| Crystal | Space group | System | Functional | Remark | Result |
|---|---|---|---|---|---|
| Co at the Σ9 (111)/(-1-15)[1-10] asymmetric tilt grain boundary in fcc Cu | - | solute coverage of 1.0 nm⁻² | DFT-PBEsol | the same calculation in r2SCAN missed its lab check; a lower structure may exist; the solute's site lies off the boundary plane | segregation energy at the most stable site, relative to the most stable site in bulk Cu (negative = bound) 0.06 eV |
| InGaZnO4 | P2/m | interstitial O, Ga and Zn ordered in rows, charge +1, spin 1/2, about Cs symmetry, nucleus: In with 6 O at 2.14 to 2.26 Å, 5.71 Å from the atom with the most spin, mean of 2 alike | DFT-HSE06 | the state is in doubt; the isotropic part lacks core polarization | smallest-magnitude principal value of the ¹¹⁵In hyperfine tensor -7.33 MHz; A(¹¹⁵In) principal value (second largest in magnitude) -8.82 MHz; principal ¹¹⁵In hyperfine coupling constant of largest magnitude -8.94 MHz |
| [Sb(NH3)(OH)3] in water | - | seesaw, S = 0 | B3LYP-D4/C-PCM with 12 explicit outer waters | - | avg. d(Sb–NH3) 2.445 Å; mean Sb–OH bond distance 2.071 Å; number of hydrogen bonds accepted from the solute by outer-shell water molecules 4; H-bond count with outer waters (solute as acceptor) 5 |
| the gas-phase ion-pair formation e⁻ + AsOBr → AsO⁺ + Br⁻ + e⁻ | - | - | r²SCAN-D4//ωB97X-D3(BJ) | not checked against measurements | 0 K thermochemical limit for the reaction 8.19 eV |
| an adlayer of CH3 on Hf/N-terminated HfN(100) | - | 1.03 nm² cell | RPBE//rev-vdW-DF2 | not checked against measurements | average binding energy per adsorbate at 1.0 per nm², with negative meaning bound -2.18 eV; average binding energy per adsorbate at 2.9 per nm², with negative meaning bound -2.15 eV; average binding energy per adsorbate at 4.9 per nm², with negative meaning bound -2.12 eV; average binding energy per adsorbate at 5.8 per nm², with negative meaning bound -2.01 eV; average binding energy per adsorbate at 7.8 per nm², with negative meaning bound -1.82 eV; average binding energy per adsorbate at 8.8 per nm², with negative meaning bound -1.70 eV |
| bare W(110) | - | ordered monolayer of the thiol C4H10S (R-SH → RS* + ½ H2, R = butyl) | r²SCAN+rVV10 on rev-vdW-DF2 geometries | this kind of calculation missed its lab check | optimal packing density among 3.54, 4.04 and 4.72 (lowest energy per molecule) 3.54 molecules/nm² |
| orthorhombic Si2N2O | Cmc21 | H at an interstitial site, total magnetic moment 0 μB for q = +1 and 1 μB for q = 0 | DFT-HSE06 | a lower electronic state was found; one charge is never the lowest (negative U); the carrier changes its orbital on the way; one vibration describes it poorly; from an extrapolated curve; such barriers missed their lab check, and real ones can be far lower | classical barrier for electron capture at charge state +1 (configuration-coordinate diagram) 0.17 eV; electron capture barrier from Marcus theory (initial charge state +1) 0.20 eV; hole capture barrier from Marcus theory (initial charge state 0) 0.01 eV |
| Pca21-phase Hf0.5Zr0.5O2 doped with 12.5% Y and 6.25% Ti (cation-site basis) and containing 3.12% compensating O vacancies (O-site basis) | - | unstressed, one Hf13Zr13Y4Ti2O62 SQS, uniform polarization inversion, SA-type oxygen displacement across the cation planes, Pbcm structure on the path | r²SCAN+rVV10 | this method missed its lab check; real films switch at far lower fields | theoretical intrinsic coercivity from the steepest slope of the polarization-reversal path, forward 16.0 MV/cm; intrinsic Ec from the steepest slope of the path (backward) 22.2 MV/cm |
| SiO2(101) (α-cristobalite, single SiOH: 4.9 nm⁻²) | - | N atom (in C10H31N5Ta; bonded to H, 2 C and Ta) of reacted Ta(NMe2)5 (turned into C10H31N5Ta (with H from the slab, on O)), surface coverage 0.61 nm⁻² | HSE06 ΔSCF on r²SCAN+rVV10 geometries | not checked against measurements; other products may be lower | core-level N 1s binding-energy shift (relative to N bonded to 2 C and Ta in gaseous Ta(NMe2)5, the mean over its unlike such atoms) 2.30 eV |
| substitutional Ti on Si sites at the (112)[1-10] symmetric tilt grain boundary of C11b-MoSi2 | - | 0.82 nm² per solute atom | DFT-r2SCAN | not checked against measurements; the solute relaxes over 1 Å off that site | E_seg,min (from a substitutional site in bulk MoSi2, negative if bound) -1.28 eV |
| Pt_Cu in CuAl2(001) (θ phase, Al-terminated, site depth 3.5 Å) | - | - | RPBE on rescaled rev-vdW-DF2 geometries | the same calculation in rev-vdW-DF2 missed its lab check on pure metals | substitutional formation energy E_form (Pt supplied by solid platinum, Cu removed to solid copper) -1.86 eV |
| perovskite SrTiO3 with 1 Ti replaced by Hf in a supercell of 4 formula units | - | (001)-oriented film under +1% biaxial strain, space group P1 | r²SCAN+rVV10 | not checked against measurements; for one orientation of the dopants | maximum oxygen offset with respect to its site in the ideal structure 0.30 Å |
| gas-phase DEA reaction LaBr3 + e⁻ → LaBr2⁻ + Br | - | - | r²SCAN-D4//ωB97X-D3(BJ) | not checked against measurements | 0 K thermochemical limit for the reaction 3.36 eV |
| Si(001)-2x1:H containing one surface As atom, placed at the closest like site that is not a bonded neighbour of the reaction site | - | reaction H* + H* → H2(g) (recombinative desorption) at neighbouring atoms of two dimers in one row (Si-H and Si-H), As not H-terminated, 2.36 nm² slab cell | ωB97M-V//r²SCAN+rVV10 | not checked against measurements | net reaction energy to the desorbed, separated products 2.71 eV; reaction energy to the adsorbed products, before desorption 2.65 eV; desorption energy of the gas-phase product 0.06 eV |
| electron-impact fragmentation of InCl2(AsH3) gas into the cation InCl(AsH3)⁺ and the atomic anion Cl⁻ | - | - | B2GP-PLYP-D3(BJ)//ωB97X-D3(BJ) | not checked against measurements | 0 K thermochemical limit for the reaction 6.82 eV |
| amorphous indium gallium oxide with an atomic In:Ga ratio of 1:1 | - | O atom (bonded to 1 In and 3 Ga at 1.88 to 2.15 Å), pristine, quenched model 1 | HSE06 on r²SCAN geometries | such values missed their lab check; a learned potential made the glass | electric quadrupole coupling constant C_Q of the O-17 nucleus -2.63 MHz |
| gas-phase dissociation GeCl2(NMe2) → GeCl(NMe2) + Cl | - | - | PBE0-D3(BJ)//ωB97X-D3(BJ) | not checked against measurements | bond dissociation energy at 0 K 2.10 eV |
| clean α-Al2O3(0001) surface | - | ordered monolayer of the carboxylic acid C7H6O2 (R-COOH → RCOO* + H*, R = phenyl, H* on a surface anion), packing density 5.11 molecules/nm², 2 per supercell | rev-vdW-DF2 | this kind of calculation missed its lab check; such changes were mostly too negative | work function shift relative to the uncoated surface, from the vacuum potential step in the absence of band bending -1.72 eV |
| F-43m GaAs containing 6.9×10²⁰ cm⁻³ of Sn_Ga defects (3.12% of Ga sites) | - | without spin-orbit coupling, periodic arrangement of neutral dopant atoms, undoped bulk r2SCAN cell dimensions | TASK on r²SCAN geometries | the same calculation in HSE06 missed its lab check; the sampled k-points may miss some valleys | height of the Fermi level above the valence band top 2.072 eV; upward shift of the absorption onset energy 0.594 eV |
| Br-doped SnO2 (P42/mnm, 2.08% of O sites substituted, 1.1×10²¹ cm⁻³) | - | periodic array of neutral dopants, at the undoped r2SCAN lattice, site symmetry m, no spin-orbit coupling | HSE06 on r²SCAN geometries | not checked against measurements; another form is close in energy, and other methods may prefer it | dopant-induced VB edge shift (host-core reference) -0.011 eV; unfolded weight at the valence band edge Ev 85 %; Br character of the VBM 4.4 %; ΔEC on doping (host-core aligned) -0.117 eV; band-unfolding weight of the CBM state 98 %; Br character at the bottom of the conduction band 1.2 % |
| a free-standing (111) film of 5 cation layers cut from monoclinic (P21/c) Hf0.5Zr0.5O2 | - | Hf and Zr in alternate planes, bare | one-shot HSE06 on r²SCAN+rVV10 orbitals and geometries | not checked against measurements; the k-mesh can miss a band edge | E_vac − E_VBM averaged over both surfaces 7.88 eV; electron affinity averaged over both surfaces 2.41 eV; calculated energy gap (counting any surface states) 5.46 eV |
| N on O's site in amorphous In-Zn oxide (In:Zn = 1:2) | - | at an O site originally bonded to Zn at 1.92 Å, Zn at 1.99 Å, Zn at 2.08 Å, In at 2.10 Å | DFT-r2SCAN | a learned potential made the glass; not checked against measurements, and a related check on crystals missed; a single hole may be bound too weakly; one site in one model | donor ionization energy (0/+1) 0.05 eV; E_CBM - E(−1/0) 0.42 eV; E(0/+1) - E_VBM 0.92 eV; acceptor ionization energy (−1/0) 0.55 eV |
| reconstructed fluorinated β-Ga2O3(010) with terminal and bridging F after adsorption of 1.5 HF/nm² | - | periodic surface cell, 1.37 nm² in area | r²SCAN+rVV10 | a rebuilt layer, which a real surface needn't reach | mean Bader charge (added F bonded to 1 Ga and 1 H) -0.76 e; mean F-Ga bond length (added F bonded to 1 Ga and 1 H) 2.061 Å; mean F-H bond length (added F bonded to 1 Ga and 1 H) 0.996 Å |
| wurtzite Al0.75Sc0.25N with Zr on 6.25% of the cation sites and compensating vacancies on 2.08% of the cation sites | - | (0001) film at +1% biaxial strain, one quasi-random Al32Sc12Zr3N48 cell, single domain | DFT-r2SCAN | not checked against measurements | piezoelectric stress coefficient e33 2.86 C/m2; piezoelectric stress coefficient e31 -0.60 C/m2; piezoelectric stress coefficient e15 -0.14 C/m2; piezoelectric modulus e31,f of a laterally clamped film -2.33 C/m2 |
| gas-phase reaction Al(CH3CH(CH3)O)(CH3)2 + Si(NH2)(OSiH3)3 → Al(NHSi(OSiH3)3)(CH3CH(CH3)O)(CH3) + CH4 | - | second reactant: a molecular model of an amino group on oxide; surface modeled: silicon oxynitride | transition-state theory with Eckart tunneling on ωB97M-V//ωB97X-D3(BJ) | not checked against measurements; overstated, as the saddle lies below the reactants | log10(k∞/cm³ molecule⁻¹ s⁻¹) at 100 °C -19.1; log10(k∞/cm³ molecule⁻¹ s⁻¹) at 200 °C -19.0; log10(k∞/cm³ molecule⁻¹ s⁻¹) at 300 °C -18.9; log10(k∞/cm³ molecule⁻¹ s⁻¹) at 400 °C -18.8 |
| O vacancy close to the SiO2/GaN interface for the two polar orientations of GaN | - | amorphous SiO2 on GaN(0001) (Ga face), interface no. 1, 0.7 Å from the interface into the SiO2 | DFT-HSE06 | one site in one model; this method missed its lab check | defect transition level (+2/0) above EV of GaN 1.76 eV |
| clean CoSi2(111) surface with Si–Co–Si trilayer termination | - | N atom (in C6H18N3Sn; bonded to 2 C and Sn) of reacted Sn(NMe2)4 (split into C6H18N3Sn (on Co and Si) and C2H6N (on Si)), surface coverage 0.91 nm⁻² | RPBE ΔSCF on r²SCAN+rVV10 geometries | not checked against measurements; other products may be lower; the hole is probably overscreened in this small cell | N 1s core-level shift (CLS) from N bonded to 2 C and one Sn in the isolated Sn(NMe2)4 molecule, aligned to the vacuum level by adding the adsorbate-free slab's work function -0.03 eV |
| Mo(110), with half a layer of O in threefold hollows (2×1) | - | C atom (bonded to 2 C and N) of intact adsorbed aniline, coverage 0.89 per nm² | r²SCAN on r²SCAN+rVV10 geometries | - | net Bader charge of the carbon atom in the ground state 0.16 e; Bader atomic charge q(C) in the core-hole final state, hole charge counted -0.89 e; adsorbate's uptake of Bader electrons in response to core ionisation (overstates the charge transfer) 0.57 |
| Ti-doped t-HfO2 (P42/nmc, 6.25% Ti on cation sites) | - | in-plane lattice fixed to the polar phase's (111) plane at +1% biaxial strain, most stable orientation of this phase, one Hf30Ti2O64 special quasirandom structure | DFT-PBEsol | not checked against measurements; the tetragonal cell is distorted, and is tetragonal only on average | mean electronic dielectric constant 5.23 |
| germanium-doped R3m InGaZnO4 with a dopant concentration of 3.1×10²¹ cm⁻³ (25% of the indium sites) | - | crystalline, separate Ga and Zn layers, periodic dopants (q = 0), undoped r2SCAN cell, w/o SOC | HSE06 on r²SCAN geometries | not checked against measurements | dopant-induced VB edge shift (host-core reference) 0.046 eV; unfolded weight at the valence band edge Ev 97 %; Ge character of the VBM 0.0 %; ΔEC on doping (host-core aligned) -0.599 eV; band-unfolding weight of the CBM state 92 %; Ge character at the bottom of the conduction band 9.0 % |
| CH3CH2CHC* → CH3CHCHC* + H* on the Si-terminated NbSi2(10-12) surface | - | - | optB88-vdW//rev-vdW-DF2 | not checked against measurements | reaction energy with each species adsorbed separately -0.19 eV |
| SiCl2OCH(CH3)2 adsorbate on (021)-oriented C49 TiSi2 terminated by its Si plane (lattice constants a < c < b) | - | - | RPBE//rev-vdW-DF2 | the same calculation in rev-vdW-DF2 missed its lab check | E_f vs. CH4(g), H2O(g), SiH4(g), HCl(g) and H2(g) 0.61 eV |